At the GGA-PBEsol level, double perovskite Sr<sub>2</sub>MgWO<sub>6</sub> [I4/m, #87] shows an effective mass of electrons of 1.19 m_0.

At the AM05 level, InAlO<sub>3</sub> [R3m, #160] (-1% (11-20) biaxial strain) shows an effective mass of electrons of 0.26 m_0.

At the r2SCAN+rVV10 level, MgCo<sub>2</sub>O<sub>4</sub> [Pmmn, #59] (-1.2% (100) biaxial strain) shows an effective mass of electrons of 1.15 m_0.

At the GGA-PBE level, AlNbO<sub>4</sub> [P2<sub>1</sub>, #4] shows an effective mass of electrons of 2.59 m_0.

At the GGA-PBEsol level, Ga<sub>5</sub>AlP<sub>6</sub> [Pm, #6] (+3% (001) biaxial strain, out-of-plane dimension fixed) shows an effective mass of electrons of 0.19 m_0.

At the GGA-PBEsol level, LiNbO3 [Pna21] shows an effective mass of electrons of 0.79 m_0.

According to GGA-PBEsol, a 2D slab of Au<sub>2</sub>AlGaSe<sub>2</sub>Te<sub>2</sub> has an effective mass of electrons of 0.33 m_0.

According to PBE+D3(BJ), Mo<sub>4</sub>SSe<sub>7</sub> [P3m1, #156] (+0.8% (0001) biaxial strain) (remark: doubtful) has an effective mass of electrons of 0.71 m_0.

At the GGA-PBEsol level, Zn<sub>3</sub>HgSe<sub>4</sub> [Pm, #6] (-0.5% (010) biaxial strain) shows an effective mass of electrons of 0.05 m_0.

According to GGA-PBEsol, ZrSn<sub>2</sub>S<sub>6</sub> [C2/m, #12] has an effective mass of electrons of 0.72 m_0.

According to GGA-PBEsol, Zn<sub>2</sub>GaAl<sub>3</sub>O<sub>8</sub> [Cm, #8] (+2.4% (100) biaxial strain) has an effective mass of electrons of 0.28 m_0.

At the GGA-PBEsol level, GdLuO3 [P3m1] (remark: doubtful) shows an effective mass of electrons of 9.26 m_0.